interstitial H near the Si₀.₅Ge₀.₅/Si(001) heterointerface, Si₀.₅Ge₀.₅ coherent with the Si substrate, depth 1.4 Å in Si (interface 1), bonded to 2 Si in charge state +1 and to 1 Si in charge state -1 | HSE06 (remark: one site in one model; a metastable level; this method missed its lab check) | E(+1/0) − E_V, with E_V of Si₀.₅Ge₀.₅: 0.46 eV | trap depth below the Si₀.₅Ge₀.₅ conduction band edge, +1/0 transition: 0.28 eV | E_t − E_v (+1/0), Si: 0.97 eV | E_C − E_t (+1/0, Si): 0.16 eV
amorphous Ta2O5 with 4.7 OH per nm², reaction O-H* + Ru(PhEt)(Et-chd) → O-Ru(PhEt)(Et-chd·H)* (Ru(PhEt)(Et-chd) = (1-ethyl-1,4-cyclohexadiene)(ethylbenzene)ruthenium), 1.27 nm² cell, gas at 10 Pa | transition-state theory on r2SCAN+rVV10 (remark: this method missed its lab check on sticking probabilities; a lower path may exist; a structure isn't fully relaxed; one patch of a glass that a learned potential made; the slab has a lower form; with estimated vibrations) | Arrhenius E_a of the reaction from the adsorbed state at 250 °C: 0.59 eV | log10 of the prefactor of the reaction from the adsorbed state in s⁻¹ at 250 °C: 11.7 | log10(k/s⁻¹) from the adsorbed state at 250 °C: 6.0 | lg(r_f / s⁻¹) per site, reverse reaction excluded, T = 250 °C: 4.0
reactant complex of the gas-phase ligand exchange Ni(tmeda)Cl2 + Si2H6 → NiH(tmeda)Cl + SiH3SiH2Cl, triplet; tmeda: tetramethylethylenediamine | ωB97M-V//ωB97X-D3(BJ) (ωB97X-V for some structures) (remark: not checked against measurements) | enthalpy change from the free reactants at 298 K: -25.5 kJ mol⁻¹
fcc Cu/fcc Rh (111) interface, lower crystal first, 16:13 ratio of surface cells, max. strain 2.2%, 14° between close-packed directions of adjacent crystals | LAK + Landauer transport (remark: the same calculation in r2SCAN missed its lab check; an idealized interface) | RA product: 0.451 fΩ m² | mean reflection coefficient for electrons arriving from the bottom Cu layer: 20.5 % | average reflection probability R for electrons incident from the upper Rh side: 59.7 % | Landauer conductance per unit cross-sectional area: 0.8887 ×10¹⁵ S/m²
elementary step Ir(C₂H₄)* → Ir* + C₂H₄* over the (111) facet of iridium with zinc preadsorbed at 9.7 atoms nm⁻², surface cell area 1.03 nm² | r2SCAN+rVV10//rev-vdW-DF2 (remark: this method puts whole depositions too far uphill) | Δ_rE for separately adsorbed species: 1.01 eV
amorphous SiO₂ with 4.1 OH/nm², reaction [C4H9O3P]H* + Hf(NEtMe)4 → [C4H9O3P]Hf(NEtMe)3* + HNEtMe (Hf(NEtMe)4 = tetrakis(ethylmethylamido)hafnium) at a full inhibitor layer of butylphosphonic acid (bound by BuPO3H2 + OH* → PC4H10O3* + H2O; 3.4 per nm²), 1.45 nm² supercell | r2SCAN+rVV10 (remark: not checked against measurements; a chelated product may be lower; one patch of a glass that a learned potential made; the slab has a lower form) | reaction energy to the adsorbed products, relative to the separated reactants: -2.05 eV | E(separated products) − E(separated reactants): -1.63 eV
corundum (aluminum oxide), C_Al, charge 0, spin 1/2, about C3 symmetry, nucleus: Al with 6 O at 1.83 to 2.12 Å, 3.17 Å from the atom with the most spin, mean of 3 alike | DD-PBE0 on HSE06 geometries | e²qQ/h of ²⁷Al: 4.97 MHz | atomic spin population (Voronoi partitioning): 0.006 electrons
ZrO₂ in space group Pca2₁ (No. 29), (001)-oriented film, ε = -3% (biaxial), monodomain, x1 along the long cell axis, x3 along P referenced to fluorite | PBEsol (remark: not checked against measurements) | elastic tensor component C44: 86 GPa | elastic tensor component C55: 101 GPa | elastic tensor component C66: 149 GPa
β-Si3N4 [P63/m], C on Si's site next to interstitial H, in its lowest form at each charge | r2SCAN (remark: not checked against measurements) | minimum principal component of the elastic dipole tensor, charge state -1, Fermi level at the valence band maximum (positive for expansion): -15.4 eV | middle of the three eigenvalues of the elastic dipole P, charge state q = -1, Fermi level pinned at the VBM, P > 0 for expansion: -4.6 eV | largest elastic dipole eigenvalue at charge -1, Fermi energy at the valence-band maximum (positive if the lattice expands): 5.1 eV
tetragonal (P42/nmc) HfO2 with Al on 6.25% of the cation sites and compensating vacancies on 1.56% of the O sites, clamped to the polar phase's (001) plane at +3% biaxial strain, in its own lowest orientation, one quasi-random Hf30Al2O63 cell | LDA (remark: the same calculation in r2SCAN+rVV10 missed its lab check; the tetragonal cell is distorted, and is tetragonal only on average) | E_rel (reference: monoclinic film): 119.8 meV per formula unit
Hf(NEt2)4 adsorbed on bare Mo(110), coverage 0.65 per nm², intact | r2SCAN+rVV10 | shortest C(adsorbate)-Mo(surface) bond length: 2.66 angstrom | shortest N(adsorbate)-Mo(surface) bond length: 2.33 angstrom | shortest H(adsorbate)-Mo(surface) bond length: 2.15 angstrom | largest change in hafnium-nitrogen bond length on adsorption: 0.161 angstrom | largest change in carbon-nitrogen bond length on adsorption: 0.037 angstrom | largest change in carbon-hydrogen bond length on adsorption: 0.031 angstrom
7-layer stack of BN in Ab Bc Ca Ab Bc Ca Ab stacking, site order: bottom to top, uppercase = anion | r2SCAN+rVV10 (remark: not checked against measurements) | K-point valence band edge referenced to the upper vacuum level: -5.355 eV | fraction of the VBM state localized on layer 1 from the bottom: 100 % | fraction of the VBM state localized on layer 2 from the bottom: 0.00 % | fraction of the VBM state localized on layer 3 from the bottom: 0.00 % | fraction of the VBM state localized on layer 4 from the bottom: 0.00 % | fraction of the VBM state localized on layer 5 from the bottom: 0.00 %